According to DFT-r2SCAN, Co19Si8B4 (C2) (anion: Si) has an energy of hydrolysis to SiH4 of -0.75 eV per H₂O.